DFT results

| Compound | Space group | Functional | Result |
|---|---|---|---|
| Li2Mn3GaO8 | R-3m | LAK | calculated bandgap 0.00 eV |
| ClF3 | Cmc21 | rev-vdW-DF2 | harmonic mean of the directional hole effective masses 3.895 m_0 |